DFT results

We ran HSE06 + transition-state theory with a kT/h prefactor on a regular Hf-O bond near the interface of orthorhombic HfO2(100) on amorphous SiO2 (0.6 Å into the orthorhombic HfO2 from interface 1, total charge 0, reaction: Hf-O + HF → Hf-F + H-O) (remark: one path at one site in one model; not checked against measurements) and found that its base-10 logarithm of the zero-point-corrected forward rate in s⁻¹ at 125 °C is 7.9, its base-10 logarithm of the zero-point-corrected forward rate in s⁻¹ at 400 °C is 10.2, its log10 k_−1 (k_−1 in s⁻¹, reverse step, ZPE-corrected) at 125 °C is 6.1 and its log10 k_−1 (k_−1 in s⁻¹, reverse step, ZPE-corrected) at 400 °C is 9.1.
We ran HSE06 + transition-state theory with a kT/h prefactor on an O vacancy near the SiO₂/Si₀.₅Ge₀.₅(001) interface, with Si₀.₅Ge₀.₅ strained to Si (0.9 Å into the Si0.5Ge0.5 from interface 1, total charge 0, reaction: Si-Si + H2O → Si-OH + H-Si) (remark: one path at one site in one model; the bonds that change differ from those named; the reactants have a lower arrangement; not checked against measurements) and found that its base-10 logarithm of the zero-point-corrected forward rate in s⁻¹ at 125 °C is 9.8 and its base-10 logarithm of the zero-point-corrected forward rate in s⁻¹ at 400 °C is 11.3.
When a Ge DB backed by three Ge atoms near the Ge(001)/SiO₂ interface (1.1 Å into the Ge from interface 2, total charge 0, reaction: Ge• + HF → Ge-F + H) is calculated with HSE06 + transition-state theory with a kT/h prefactor (remark: one path at one site in one model; a route with other bond changes is lower; not checked against measurements), the base-10 logarithm of the zero-point-corrected forward rate in s⁻¹ at 125 °C is -13.5, the base-10 logarithm of the zero-point-corrected forward rate in s⁻¹ at 400 °C is -2.5, the log10 k_−1 (k_−1 in s⁻¹, reverse step, ZPE-corrected) at 125 °C is 6.9 and the log10 k_−1 (k_−1 in s⁻¹, reverse step, ZPE-corrected) at 400 °C is 9.6.
When a normal Si-O bond close to the Si(001)/SiO₂ interface (0.5 Å into the Si from interface 1, total charge 0, reaction: Si-O + H2 → Si-H + H-O) is calculated with r2SCAN+rVV10 + transition-state theory with a kT/h prefactor (remark: one path at one site in one model; not checked against measurements), the base-10 logarithm of the zero-point-corrected forward rate in s⁻¹ at 125 °C is -13.6, the base-10 logarithm of the zero-point-corrected forward rate in s⁻¹ at 400 °C is -2.5, the log10 k_−1 (k_−1 in s⁻¹, reverse step, ZPE-corrected) at 125 °C is 0.8 and the log10 k_−1 (k_−1 in s⁻¹, reverse step, ZPE-corrected) at 400 °C is 6.0.
We ran r2SCAN+rVV10 + transition-state theory with a kT/h prefactor on a Si dangling bond (backed by two N and one O) near the interface of Si4O5N2 on Si(001) (1.9 Å into the amorphous Si4O5N2 from interface 1, total charge 0, reaction: Si-F + H2O → Si-OH + HF) (remark: one path at one site in one model; not checked against measurements) and found that its base-10 logarithm of the zero-point-corrected forward rate in s⁻¹ at 125 °C is -10.6, its base-10 logarithm of the zero-point-corrected forward rate in s⁻¹ at 400 °C is -0.7, its log10 k_−1 (k_−1 in s⁻¹, reverse step, ZPE-corrected) at 125 °C is -7.2 and its log10 k_−1 (k_−1 in s⁻¹, reverse step, ZPE-corrected) at 400 °C is 1.3.
We ran r2SCAN + transition-state theory with a kT/h prefactor on an ordinary bond between two As atoms in the near-interface region of Al₂O₃ on (001)-oriented, As-terminated GaAs (1.5 Å into the GaAs from interface 2, the lower As-terminated (001) face of GaAs against Al2O3, total charge 0, reaction: among the atoms of As-As + H2, a step that breaks As-As, As-H, As-H, O-Al and Al-H and forms As-H, As-H and As-H) (remark: one path at one site in one model; a more direct path may be much lower; more than one step, with one saddle converged; r2SCAN's zero-point terms may not suit the hybrids; not checked against measurements) and found that its base-10 logarithm of the zero-point-corrected forward rate in s⁻¹ at 125 °C is 1.7, its base-10 logarithm of the zero-point-corrected forward rate in s⁻¹ at 400 °C is 6.5, its log10 k_−1 (k_−1 in s⁻¹, reverse step, ZPE-corrected) at 125 °C is -2.4 and its log10 k_−1 (k_−1 in s⁻¹, reverse step, ZPE-corrected) at 400 °C is 4.1.
We ran r2SCAN + transition-state theory with a kT/h prefactor on a near-interface Ga dangling bond backed by three As, HfO₂ on GaAs(110) (1.0 Å into the GaAs from interface 1, the upper (110) face of GaAs against HfO2, total charge +1, reaction: Ga-H + H on an anion → bare Ga + H2) (remark: one path at one site in one model; the reactants have a lower arrangement; not checked against measurements) and found that its base-10 logarithm of the zero-point-corrected forward rate in s⁻¹ at 125 °C is 9.2 and its base-10 logarithm of the zero-point-corrected forward rate in s⁻¹ at 400 °C is 10.9.
When an O vacancy near the SiO₂/Si₀.₇₅Ge₀.₂₅(001) interface, with Si₀.₇₅Ge₀.₂₅ strained to Si (2.0 Å into the amorphous SiO2 from interface 1, total charge 0, reaction: Si-Si + NH3 → Si-NH2 + H-Si) is calculated with r2SCAN+rVV10 + transition-state theory with a kT/h prefactor (remark: one path at one site in one model; an end point may not be fully relaxed; may include a change elsewhere in the stack; more than one step, with one saddle converged; not checked against measurements), the base-10 logarithm of the zero-point-corrected forward rate in s⁻¹ at 125 °C is 2.2 and the base-10 logarithm of the zero-point-corrected forward rate in s⁻¹ at 400 °C is 6.8.